4H-carborundum (P6$_{3}$mc), defect pair of a beryllium substitutional on silicon and an aluminum substitutional on silicon (Be$_{Si}$–Al$_{Si}$), 4H polytype, charge 0, spin 1/2, on the hexagonal site of Si and the quasi-cubic site of Si, about Cs symmetry, nucleus: Si with 4 C at 1.87 to 1.91 Å, 1.87 Å from the atom with the most spin, mean of 2 alike
functional: DD-PBE0 on HSE06 geometries
remark: the ground state is unsure; may be spin-contaminated
net spin within the atom's Voronoi cell: 0.002 electrons

HfO2 (Pca21), Ti on Hf's site next to a vacancy of O, charge -1, spin 1/2, on the O site with 4 Hf at a mean 2.18 Å, about C1 symmetry, nucleus: Hf with 6 O at 2.05 to 2.22 Å, 3.35 Å from the atom with the most spin, mean of 2 alike
functional: r2SCAN on HSE06 geometries
remark: the electron may be partly the host's own
net spin within the atom's Voronoi cell: -0.008 electrons